DFT results

When H interstitial in amorphous In-Sb-O (In:Sb = 5:1) (per-site values, averaged) is calculated with HSE06 + transition-state theory with r2SCAN prefactors (remark: a learned potential made the glass; not checked against measurements; only 4 of 12 sites gave a value; a larger cell would probably lower r2SCAN's barrier at most sites), the log₁₀ Γ (Γ in s⁻¹), minimum-barrier hop from metal-bonded H to hydroxyl, charge -1, T = 100 °C is 4.7, the log₁₀ Γ (Γ in s⁻¹), minimum-barrier hop from metal-bonded H to hydroxyl, charge -1, T = 250 °C is 7.1 and the log₁₀ Γ (Γ in s⁻¹), minimum-barrier hop from metal-bonded H to hydroxyl, charge -1, T = 400 °C is 8.5. We ran DD-PBE0 + transition-state theory with r2SCAN prefactors on oxygen interstitial (O_i) in a-In-Ga-Zn-O with In:Ga:Zn = 10:1:1 (per-site values, averaged) (remark: a learned potential made the glass; not checked against measurements; it may sooner change its charge at most sites; a lower hop is often missed) and found that its log10 of the O-O bond-switching rate per second to another O pair over the lowest barrier, charge 0, T = 100 °C is -6.6, its log10 of the O-O bond-switching rate per second to another O pair over the lowest barrier, charge 0, T = 250 °C is -0.9 and its log10 of the O-O bond-switching rate per second to another O pair over the lowest barrier, charge 0, T = 400 °C is 2.2. We ran r2SCAN + transition-state theory on an O vacancy holding one H in amorphous Sn-Zn oxide (Sn:Zn = 1:2) (mean over sites) (remark: a learned potential made the glass; not checked against measurements) and found that its log₁₀ Γ (Γ in s⁻¹), minimum-barrier hop from metal-bonded H to hydroxyl, charge +1, T = 100 °C is 1.5, its log₁₀ Γ (Γ in s⁻¹), minimum-barrier hop from metal-bonded H to hydroxyl, charge +1, T = 250 °C is 4.8 and its log₁₀ Γ (Γ in s⁻¹), minimum-barrier hop from metal-bonded H to hydroxyl, charge +1, T = 400 °C is 6.7. When fluorine interstitial (F_i) in a-In-Ga-Zn-O with In:Ga:Zn = 2:1:3 (per-site values, averaged) is calculated with HSE06 (relaxed in HSE06) + transition-state theory with r2SCAN prefactors (remark: a learned potential made the glass; not checked against measurements; a lower hop is often missed; one hop doesn't show how mobile it is), the log10 Γ for the lowest-barrier hop of F to another site, Γ in s⁻¹, q = -1, 100 °C is 0.3, the log10 Γ for the lowest-barrier hop of F to another site, Γ in s⁻¹, q = -1, 250 °C is 3.9 and the log10 Γ for the lowest-barrier hop of F to another site, Γ in s⁻¹, q = -1, 400 °C is 5.9. We ran HSE06 (relaxed in HSE06) + transition-state theory with r2SCAN prefactors on an interstitial H2 molecule in amorphous In-Ga-Zn oxide (In:Ga:Zn = 5:1:3) (mean over sites next to voids) (remark: a learned potential made the glass; not checked against measurements) and found that its lg of the lowest-barrier H2 hop rate in s⁻¹ at 100 °C and charge 0 is -2.4, its lg of the lowest-barrier H2 hop rate in s⁻¹ at 250 °C and charge 0 is 1.8 and its lg of the lowest-barrier H2 hop rate in s⁻¹ at 400 °C and charge 0 is 4.2. We ran HISS + transition-state theory with r2SCAN prefactors on one H substituting for O in amorphous In-Ga-Zn oxide (In:Ga:Zn = 4:1:1) (per-site values, averaged) (remark: a learned potential made the glass; not checked against measurements; in r2SCAN it would probably ionise first at some sites) and found that its log₁₀ Γ (Γ in s⁻¹), minimum-barrier hop from metal-bonded H to hydroxyl, charge +1, T = 100 °C is -4.9 and its log₁₀ Γ (Γ in s⁻¹), minimum-barrier hop from metal-bonded H to hydroxyl, charge +1, T = 250 °C is 0.2. We ran DD-PBE0 + transition-state theory with r2SCAN prefactors on an O vacancy in amorphous In-Ga-Zn oxide (In:Ga:Zn = 3:2:1) (mean over sites) (remark: a learned potential made the glass; not checked against measurements; leaves out hops that are too fast for the theory, which lowers the mean) and found that its log10 k_hop(100 °C) in s⁻¹, minimum-Em vacancy jump, vacancy charge +2 is 3.9. We ran HSE06 + transition-state theory with r2SCAN prefactors on interstitial molecular N2 in amorphous indium zinc oxide (In:Zn = 1:2) (mean over sites next to voids) (remark: a learned potential made the glass; not checked against measurements; a lower hop is often missed; one hop doesn't show how mobile it is) and found that its lg of the lowest-barrier N2 hop rate in s⁻¹ at 100 °C and charge 0 is -9.6, its lg of the lowest-barrier N2 hop rate in s⁻¹ at 250 °C and charge 0 is -3.1 and its lg of the lowest-barrier N2 hop rate in s⁻¹ at 400 °C and charge 0 is 0.5. When oxygen interstitial (O_i) in a-In-Ga-Zn-O with In:Ga:Zn = 1:4:1 (per-site values, averaged) is calculated with HISS + transition-state theory with r2SCAN prefactors (remark: a learned potential made the glass; not checked against measurements; it may sooner change its charge at most sites; a lower hop is often missed), the log10 of the O-O bond-switching rate per second to another O pair over the lowest barrier, charge 0, T = 100 °C is -10.1, the log10 of the O-O bond-switching rate per second to another O pair over the lowest barrier, charge 0, T = 250 °C is -3.4 and the log10 of the O-O bond-switching rate per second to another O pair over the lowest barrier, charge 0, T = 400 °C is 0.2. When H interstitial in amorphous In-Ga-O (In:Ga = 2:1) (per-site values, averaged) is calculated with HSE06 (relaxed in HSE06) + transition-state theory with r2SCAN prefactors (remark: a learned potential made the glass; not checked against measurements; only 9 of 32 sites gave a value; in r2SCAN it would probably ionise first at some sites; a larger cell would probably lower r2SCAN's barrier at most sites), the log₁₀ Γ (Γ in s⁻¹), minimum-barrier hop from metal-bonded H to hydroxyl, charge -1, T = 100 °C is -1.9 and the log₁₀ Γ (Γ in s⁻¹), minimum-barrier hop from metal-bonded H to hydroxyl, charge -1, T = 250 °C is 2.5. When O_i in amorphous InGaZnO4 generated with a cooling rate of 270 K/ps (per-site values, averaged) is calculated with r2SCAN + transition-state theory (remark: a learned potential made the glass; not checked against measurements; it may sooner change its charge at most sites; a lower hop is often missed), the log10 of the O-O bond-switching rate per second to another O pair over the lowest barrier, charge 0, T = 100 °C is -0.2, the log10 of the O-O bond-switching rate per second to another O pair over the lowest barrier, charge 0, T = 250 °C is 3.6 and the log10 of the O-O bond-switching rate per second to another O pair over the lowest barrier, charge 0, T = 400 °C is 5.7. When O interstitial in amorphous In-Zn-O (In:Zn = 1:1) (per-site values, averaged) is calculated with HSE06 + transition-state theory with r2SCAN prefactors (remark: a learned potential made the glass; not checked against measurements; it may sooner change its charge at most sites; a lower hop is often missed), the log10 of the O-O bond-switching rate per second to another O pair over the lowest barrier, charge 0, T = 100 °C is -7.5, the log10 of the O-O bond-switching rate per second to another O pair over the lowest barrier, charge 0, T = 250 °C is -1.6 and the log10 of the O-O bond-switching rate per second to another O pair over the lowest barrier, charge 0, T = 400 °C is 1.7.